the homogeneous gas-phase protolytic reaction between Rh(CH2CHCH2)3 and CH3OH producing Rh(CH2CHCH2)2(CH3O) and CH3CHCH2 was studied in transition-state theory with Eckart tunneling on ωB97M-V//ωB97X-D3(BJ) (remark: this method missed its lab check on rates), where its log10 of the rate constant in cm³ molecule⁻¹ s⁻¹ (100 °C, high-pressure limit) equals -23.1, its log10 of the rate constant in cm³ molecule⁻¹ s⁻¹ (200 °C, high-pressure limit) equals -21.4, its log10 of the rate constant in cm³ molecule⁻¹ s⁻¹ (300 °C, high-pressure limit) equals -20.2 and its log10 of the rate constant in cm³ molecule⁻¹ s⁻¹ (400 °C, high-pressure limit) equals -19.4.
Within transition-state theory with Eckart tunneling on PBE0-D3(BJ)//ωB97X-D3(BJ), the gas-phase protolysis Ni(tmeda)Cl2 + HCOOH → Ni(tmeda)(HCOO)Cl + HCl (tmeda: tetramethylethylenediamine) (remark: the same calculation in ωB97M-V missed its lab check on rates) is found to have a log10 of the rate constant in cm³ molecule⁻¹ s⁻¹ (100 °C, high-pressure limit) of -17.2, a log10 of the rate constant in cm³ molecule⁻¹ s⁻¹ (200 °C, high-pressure limit) of -16.8, a log10 of the rate constant in cm³ molecule⁻¹ s⁻¹ (300 °C, high-pressure limit) of -16.5 and a log10 of the rate constant in cm³ molecule⁻¹ s⁻¹ (400 °C, high-pressure limit) of -16.2.
Within transition-state theory with Eckart tunneling on r2SCAN-D4//ωB97X-D3(BJ), InCl3 + SiH2Cl2 → In(SiHCl2)Cl2 + HCl (silylation, gas phase) (remark: not checked against measurements) is found to have a log10 of the rate constant in cm³ molecule⁻¹ s⁻¹ (100 °C, high-pressure limit) of -31.8, a log10 of the rate constant in cm³ molecule⁻¹ s⁻¹ (200 °C, high-pressure limit) of -28.2, a log10 of the rate constant in cm³ molecule⁻¹ s⁻¹ (300 °C, high-pressure limit) of -25.8 and a log10 of the rate constant in cm³ molecule⁻¹ s⁻¹ (400 °C, high-pressure limit) of -24.0.
the gas-phase reaction TiCl4 + cyclo[CH2SiH2CH2SiH2] → Ti(CH2SiH2CH2SiH2Cl)Cl3 (second reactant: a molecular model of a carbosilane ring of two Si; surface modeled: a low-k organosilicate) was studied in transition-state theory with Eckart tunneling on ωB97M-V//ωB97X-D3(BJ) (remark: not checked against measurements; another of the model's groups binds in the highest saddle, which may lie too low), where its log10 of the rate constant in cm³ molecule⁻¹ s⁻¹ (100 °C, high-pressure limit) equals -32.6, its log10 of the rate constant in cm³ molecule⁻¹ s⁻¹ (200 °C, high-pressure limit) equals -28.8, its log10 of the rate constant in cm³ molecule⁻¹ s⁻¹ (300 °C, high-pressure limit) equals -26.3 and its log10 of the rate constant in cm³ molecule⁻¹ s⁻¹ (400 °C, high-pressure limit) equals -24.6.